DFT results

crystal & symmetry & theory & calculated energy gap [eV] \\
\hline
LiTa₃O₈ & P2₁/c, No. 14 & G0W0 with spin-orbit coupling & 5.60 \\